Computed values

With transition-state theory on optB88-vdW//r2SCAN+rVV10 (no better than guessing on published processes), we obtain for the initial uptake of SiH2I2 with no inhibitor on clean TiN(100) vs. amorphous Si3N4 (4.3 NH2/nm², 4.3 NH/nm²) (under 10 Pa of precursor) (remark: r2SCAN+rVV10 missed its lab check on sticking probabilities; first steps on ideal surfaces, not a film's selectivity; one patch of a glass that a learned potential made; the slab has a lower form; this approach missed its lab check on selectivity; uptake on TiN(100) may be too high) a log10 of the uptake rate on TiN(100) over that on Si3N4 (250 °C) of 1.0 and a log10 of the uptake rate on TiN(100) over that on Si3N4 (400 °C) of 2.1.